DFT results

Zr4W4Al3Ga (space group Amm2), in the Zr4Nb4Al3Ga lattice by PET-OMAD-S (machine-learned potential) → lowest optical phonon at the zone centre (negative if imaginary) -53.62 cm⁻¹
Mg2Zn2SeTe3 (space group P-4m2) by HSE06 (remark: without LO-TO splitting) → top optical phonon 310 cm⁻¹
Ba2Ni2In (space group R-3m), at 2 GPa by LDA → density of states within about 0.2 eV of the Fermi level 0.777 states/eV per atom
La2AgSi (space group Fm-3m) by BLYP → lowest optical phonon at the zone centre (negative if imaginary) 66.74 cm⁻¹
AgHg2AlTe4 (space group I-42m) by r²SCAN → mean electron mass 0.05 electron masses
Cd4SnTe5 (space group Imm2) by BEEF-vdW → energy of formation -0.36 eV per atom
Ag3Ga (space group P-6m2) by r²SCAN → volume 17.0 Å³ per atom
ordered Ba0.5Sr0.5Cl2 (space group P4/mmm) by PET-MAD-S 1.6 (machine-learned potential) → volume 30.7 Å³ per atom
CaMnSi2O6 (space group R-3) by PBEsol+SOC → largest spin moment on one atom 4.505 μB, largest orbital moment on one atom, in size 0.000 μB
Cs4IrO4 (space group C2/m) by HSE06 → theoretical band gap 2.11 eV
HfWCu4 (space group F-43m), on the lattice of HfWZn4 by PBEsol → density of states within about 0.2 eV of the Fermi level 1.260 states/eV per atom, spin polarisation near the Fermi level -1.93 %, largest spin moment on one atom 0.620 μB
NiAuSn4 (space group P4/mmm) by LDA → density of states within about 0.2 eV of the Fermi level 0.394 states/eV per atom